Simulation summary

Q: What does harmonic transition-state theory on rev-vdW-DF2 give for the reaction of adsorbed Mo(NH2)Cl3 with adsorbed H to produce adsorbed Mo(NH2)Cl2 and HCl on the Mo/N-terminated (001) surface of β-Mo2N (remark: this method missed its lab check on barriers; the program warned about an electronic state; only an estimate, as no saddle converged)?
A: The common logarithm of the rate constant of the forward reaction in s⁻¹ per site, at 200 °C and unit coverages is -15.0, the common logarithm of the rate constant of the forward reaction in s⁻¹ per site, at 300 °C and unit coverages is -10.0, the common logarithm of the rate constant of the forward reaction in s⁻¹ per site, at 400 °C and unit coverages is -6.4 and the 300 °C reverse rate constant per site at unit coverages, log10(k/s⁻¹) is 7.5.

Q: What does r2SCAN give for an aluminum vacancy (V_Al) in Al5Mo (R-3c) (18-fold Wyckoff position with .2 symmetry)?
A: The relaxation volume in a 192-site supercell is -4.2 Å³.

Task: estimate the rev-vdW-DF2 result for a single F adatom on bare cubic TaN(100), distorted (remark: a soft, vacancy-free slab, unlike the real crystal).
Answer: shortest distance to an Ta atom at the transition state of the lowest-barrier hop 2.29 Å, elevation above the unadsorbed surface's outermost atom at the activated state of the easiest hop 1.33 Å, net atomic charge from Bader analysis at the saddle of the easiest hop -0.76 e and size of the adatom's Hirshfeld spin moment at the activated state of the easiest hop 0.00 Bohr magnetons

Q: What does HSE06 on r2SCAN geometries give for an O atom (bonded to 2 In and 2 Zn; 2.70 Å from the defect) (the lower in coupling of 2 such) at an O vacancy holding one H (charge -1; as H on metal; the missing O was bonded to 3 In and 1 Zn; nearest metals In at 1.7 Å, In at 2.3 Å, In at 2.5 Å, In at 2.5 Å and Zn at 3.5 Å) in amorphous In-Zn mixed oxide with a molar In-to-Zn ratio of 1:1 (remark: such values missed their lab check; a learned potential made the glass; it may ionize in a larger cell; metals trap two of the electrons, and in HSE06 such forms are almost never as stable as charge +1)?
A: The ¹⁷O quadrupole coupling C_Q (eQV_zz/h) is -2.13 MHz.

Task: estimate the ωB97X-D3(BJ) result for the oxidative addition reaction IrCl(CO)3 + SiH4 → IrH(SiH3)Cl(CO)3 in the gas phase.
Answer: Hirshfeld charge q_Ir in reactant 1 0.00 e, R_Si–H (reacting bond in reactant 2) 1.48 Å, Mayer bond order of the reacting Si-H bond in the second reactant 0.96 and Hirshfeld partial charge on the Si atom of the second reactant 0.29 e

Q: What does RPBE at r2SCAN's lattice give for substitutional germanium on the aluminum site paired with substitutional carbon on the aluminum site (Ge_Al–C_Al) in alpha-alumina (R-3c) (charge state +2, C3 symmetry)?
A: The mean separation of the defect's carbon atom from 3 neighbouring oxygen atoms is 1.306 Å.

Task: estimate the r2SCAN on r2SCAN+rVV10 geometries result for a Hf atom (in Cl3Hf; bonded to 3 Cl, and to Si of the surface) of the adsorbed product of the step Si-H* + HfCl4 → Si-HfCl3* + HCl on hydrogen-passivated Si(100)-2×1 surface with a single H on every dimer atom (θ = 0.85 nm⁻²) (remark: the product may have lower forms).
Answer: Bader effective charge of hafnium in the ground state 2.09 e

Q: What does transition-state theory on r2SCAN+rVV10 give for the reaction AlMe2(OiPr) → AlMe(OiPr)* + Me* (AlMe2(OiPr) = isopropoxodimethylaluminium) at a full inhibitor layer of acetic acid (bound by AcOH → C2H3O2* + ½ H2; 6.7 per nm²) on bare Cu(111) (1.48 nm² cell, gas at 10 Pa) (remark: not checked against measurements; a higher saddle may lie on the way; an unconfirmed saddle; the inhibitors move aside, over an unknown barrier; with estimated vibrations)?
A: The log10 of the frequency factor for reaction of the adsorbed molecule in s⁻¹ at 250 °C is 13.1 and the log10 of the first-order rate constant for reaction of the adsorbed species, in s⁻¹, at 250 °C is 3.4.

Task: estimate the transition-state theory on rev-vdW-DF2//r2SCAN+rVV10 result for tetrakis(dimethylamido)hafnium adsorbed on a full inhibitor layer of butanethiol (bound by BuSH + OH* → C4H9S* + H2O; 2.7 per nm²) on amorphous TiO2 with 4.1 OH/nm² (cell footprint 1.46 nm², gas pressure set to 10 Pa) (remark: not checked against measurements; one patch of a glass that a learned potential made; with estimated vibrations).
Answer: log10(θ) at adsorption-desorption equilibrium for the intact molecule, 250 °C, reactions ignored -4.3

Task: estimate the r2SCAN result for Nb at the bcc Mo Σ9 (221)[1-10] symmetric tilt GB (solute at the Mo site with the most free volume, 1 atom per 0.89 nm²) (remark: this method missed its lab check).
Answer: solute segregation energy, referenced to a substitutional site in bulk Mo (negative values favour segregation) -0.50 eV

Q: What does HSE06 give for a stack of Al2O3 on In-terminated InP(001) (interface 1, the upper cation-terminated (001) face of InP against Al2O3) (remark: one small model of the interface; this method missed its lab check)?
A: The valence band offset, E_VBM(InP) − E_VBM(a-Al2O3) is 1.71 eV and the conduction band offset (CBO) of amorphous Al2O3 relative to InP, positive if the amorphous Al2O3 CBM is higher is 2.40 eV.

Task: estimate the rev-vdW-DF2 result for the Si-terminated NiSi2(111) surface with one Si atom at 1.4 Å depth replaced by As.
Answer: height h of As above the top atoms of the bare surface -1.41 Å, As displacement from the ideal lattice site 0.03 Å, r(As–nearest Ni) 2.38 Å, r(As–nearest Si) 2.72 Å, AIM atomic charge q_As -0.14 e and largest atomic displacement in the host lattice 0.10 Å

Task: estimate the ωB97M-V/SMD//B3LYP-D4 result for aqueous Ge-Si oxidation by CH3CO3H (SiGe cluster model: GeH2(SiH3)-SiH3) (single-step oxidation in 1 M etchant, 3 extra water molecules treated explicitly) (remark: this method missed its lab check; the change with temperature is unreliable; ωB97M-V's barriers for Ge and SiGe are far above those from measured etch rates).
Answer: activation free energy at 80 °C (largest rise from the reactants or any earlier minimum) 123.3 kJ mol⁻¹ and log10 of the reaction rate per bond in 1/s from the Eyring equation at 80 °C with 1 M etchant -5.4

Q: What does HSE06 (partly with r2SCAN force constants) + T-matrix and Boltzmann transport give for a phosphorus interstitial (P_i) in 4H-silicon carbide (P6_3mc) (4H polytype, +3 charge state, defect concentration 1×10²⁰ cm⁻³, free-carrier scattering neglected, directionally averaged) (remark: the same calculation in r2SCAN missed its lab check on dopants that give free carriers; the defect's scattering is probably a little low; from a small supercell, whose images affect the defect strongly)?
A: The 200 K lattice thermal conductivity is 487 W m⁻¹ K⁻¹, the 400 K lattice thermal conductivity is 184 W m⁻¹ K⁻¹ and the 600 K lattice thermal conductivity is 119 W m⁻¹ K⁻¹.

Q: What does HSE06 give for an oxygen vacancy paired with substitutional magnesium on the hafnium site (V_O–Mg_Hf) in baddeleyite-type hafnium oxide (charge +1, spin 1/2, on the O site with 3 Hf at a mean 2.08 Å, about C1 symmetry, nucleus: O with 2 Hf at 2.00 to 2.10 Å and 1 Mg at 2.11 Å, 2.57 Å from the atom with the most spin) (remark: this charge is never the stable one)?
A: The integrated p spin density inside the atomic PAW sphere is 0.067 electrons.

Task: estimate the r2SCAN result for a hydrogen interstitial paired with substitutional yttrium on the zirconium site (H_i–Y_Zr) in HZO (Pc) (polar orthorhombic phase, alternating Hf/Zr (001) layers, charge state 0).
Answer: Q_O (Bader, single atom at r = 1.4 Å from the defect centre) -1.36 e, Q_O (Bader, single atom at r = 1.8 Å from the defect centre) -1.36 e, Q_O (Bader, single atom at r = 2.1 Å from the defect centre) -1.35 e, Q_O (Bader, single atom at r = 2.5 Å from the defect centre) -1.34 e, Q_O (Bader, single atom at r = 2.6 Å from the defect centre) -1.34 e and Q_O (Bader, single atom at r = 2.8 Å from the defect centre) -1.32 e

Q: What does B2GP-PLYP-D3(BJ)//ωB97X-D3(BJ) give for the gas-phase dissociation TeCl(SMe) → Te(SMe) + Cl (remark: not checked against measurements)?
A: The bond dissociation energy D_0 is 2.54 eV.

Task: estimate the PBEsol on r2SCAN+rVV10 geometries result for H in place of O at the 180° domain wall on (010) in polar orthorhombic (Pca21) HfO2 (with the tetragonal pattern kept and the polar layers in register, charge +1, defect at (0.25, 0.25, 0.25) of the non-polar parent's cell, 4-fold O site, one defect per 53 Å² of wall) (remark: not checked against measurements; uncorrected for its images' field, which can attract the wall).
Answer: defect–wall interaction energy, with attraction counted as positive 0.426 eV and abs(E_domain 1 − E_domain 2) of the defect 0.001 eV

Task: estimate the r2SCAN+rVV10 with HSE06 band edges result for a titanium interstitial (Ti_i) in ZB indium phosphide (remark: a lower state may be missing; a further charge may be stable).
Answer: maximum stable charge state, q_max 3 e and q_min (lowest stable charge state) 0.00 e

Q: What does LAK on r2SCAN geometries give for a Ga atom (neighbours O at 1.84, 1.85, 1.89 and 2.03 Å; nearest metal In at 3.02 Å; 1.76 Å from the defect) at an O vacancy (charge +1; the missing O was bonded to 2 Ga and 1 Zn; nearest metals Ga at 1.8 Å, Ga at 1.8 Å, Zn at 2.2 Å, Ga at 3.2 Å and In at 3.4 Å) in a-InGaZnO4 (low density, 5.24 g/cc) (remark: not checked against measurements; a learned potential made the glass; the isotropic part lacks core polarization; this form is never the stable one in HSE06)?
A: The ⁶⁹Ga isotropic HFC constant is 522 MHz, the smallest-magnitude principal value of the ⁶⁹Ga hyperfine tensor is 490 MHz, the intermediate-magnitude ⁶⁹Ga A-tensor principal component is 492 MHz and the principal ⁶⁹Ga hyperfine coupling constant of largest magnitude is 582 MHz.

Task: estimate the rev-vdW-DF2 result for *SiH2Br2 → *SiHBr2 + *H on TaSi2(10-12) (Si-terminated) (remark: it probably has a faster way to split).
Answer: Si-H bond length in the transition state (breaking bond) 1.99 Å, absolute value of the transition-state imaginary frequency, frozen slab 379 cm-1, net Bader charge of the adsorbate at the transition state -0.75 e and zero-point energy correction to the forward activation energy -0.05 eV

Q: What does ωB97X-D3(BJ) give for gaseous AsCl2(NHMe)⁻ (doublet, anion of: dichloro(methylamino)arsine)?
A: The max. Hirshfeld spin on any one Cl atom is 0.05 and the Hirshfeld spin population on the methylamido ligand is 0.16.

Task: estimate the rev-vdW-DF2//r2SCAN+rVV10 result for the reaction In(OiPr)3* + 3 H* (on O) → In vacancy holding 3 H + In(OiPr)3(g) at a top In atom (originally bonded to 5 O) on bare bixbyite In2O3(111) (1.78 nm² cell) (remark: not checked against measurements; a state may be metastable).
Answer: energy change on desorption of the etch product 3.77 eV

Task: estimate the HSE06 on r2SCAN+rVV10 geometries result for wurtzite Al0.83Sc0.17N with Lu on 2.08% of the cation sites (stress-free, one quasi-random Al39Sc8LuN48 cell, lowest unconstrained path found for polarization reversal in 48 formula units) (remark: not checked against measurements).
Answer: activation barrier for ferroelectric switching 75.0 meV per formula unit